DFT results

Crystal & Symmetry & System & Method & Calculated bandgap [eV] \\
\hline
Sc2O2ClBr & Pmm2, No. 25 & sheet, 2L & GW (G0W0@r2SCAN) & 6.72 \\
TaMnPt2 & I4/mmm & (100) surface, 7.7 Å film & HSE03 & 0.00 \\
PdAuNiSn2 & P3m1 & - & LDA & 0.00 \\
Mg6AuBi2 & P-62m & (10-10) surface, 13.2 Å film & HSE06 & 0.00 \\